[r2SCAN] Mn22FeC6 in Fm-3m: average net Bader charge per Mn atom = 0.42 e, average net Bader charge per Fe atom = -0.13 e, average net Bader charge per C atom = -1.52 e
[r2SCAN+rVV10] La4SbTeSe2 in No. 74: average net Bader charge per La atom = 1.54 e, average net Bader charge per Sb atom = -1.69 e, average net Bader charge per Te atom = -1.40 e, average net Bader charge per Se atom = -1.53 e
[r2SCAN] manganese rhodium boride Mn3Rh5B2 in No. 127: average net Bader charge per Mn atom = 0.89 e, average net Bader charge per Rh atom = -0.56 e, average net Bader charge per B atom = 0.07 e
[r2SCAN] intermetallic Hf2ZrIn in No. 139: average net Bader charge per Hf atom = 0.30 e, average net Bader charge per Zr atom = 0.69 e, average net Bader charge per In atom = -1.29 e
[r2SCAN] Sc8Sn2Te in C2/m: average net Bader charge per Sc atom = 0.85 e, average net Bader charge per Sn atom = -2.21 e, average net Bader charge per Te atom = -1.69 e
[r2SCAN] potassium iridium oxide K4IrO6 in No. 167: average net Bader charge per K atom = 0.86 e, average net Bader charge per Ir atom = 2.50 e, average net Bader charge per O atom = -0.99 e
[r2SCAN+rVV10] CrP2S6 in No. 146: average net Bader charge per Cr atom = 1.41 e, average net Bader charge per P atom = 1.29 e, average net Bader charge per S atom = -0.66 e
[r2SCAN+rVV10] CsTl2AtF2 in No. 11: average net Bader charge per Cs atom = 0.85 e, average net Bader charge per Tl atom = 0.70 e, average net Bader charge per At atom = -0.61 e, average net Bader charge per F atom = -0.82 e
[r2SCAN] Rb2K3IO6 in No. 12: average net Bader charge per Rb atom = 0.84 e, average net Bader charge per K atom = 0.83 e, average net Bader charge per I atom = 3.52 e, average net Bader charge per O atom = -1.28 e
[r2SCAN+rVV10] FrBaPS4 in No. 62: average net Bader charge per Fr atom = 0.84 e, average net Bader charge per Ba atom = 1.53 e, average net Bader charge per P atom = 1.61 e, average net Bader charge per S atom = -0.99 e
[r2SCAN] intermetallic Ba2La3Sn4 in No. 14: average net Bader charge per Ba atom = 1.20 e, average net Bader charge per La atom = 1.33 e, average net Bader charge per Sn atom = -1.60 e
[r2SCAN] KSi2O4(OH) in No. 12: average net Bader charge per K atom = 0.89 e, average net Bader charge per H atom = 0.67 e, average net Bader charge per Si atom = 3.34 e, average net Bader charge per O atom = -1.65 e
[r2SCAN] scandium manganese germanide ScMn3Ge2 in No. 194: average net Bader charge per Sc atom = 1.57 e, average net Bader charge per Mn atom = 0.32 e, average net Bader charge per Ge atom = -1.27 e
[r2SCAN+rVV10] Cs3Cd2Br2Cl5 in No. 139: average net Bader charge per Cs atom = 0.86 e, average net Bader charge per Cd atom = 1.20 e, average net Bader charge per Br atom = -0.71 e, average net Bader charge per Cl atom = -0.71 e
[r2SCAN] nickel gallium germanide Ni2GaGe3 in No. 20: average net Bader charge per Ni atom = -0.35 e, average net Bader charge per Ga atom = 0.46 e, average net Bader charge per Ge atom = 0.08 e
[r2SCAN] intermetallic Ca2Pd2In3 in No. 12: average net Bader charge per Ca atom = 1.38 e, average net Bader charge per Pd atom = -1.16 e, average net Bader charge per In atom = -0.15 e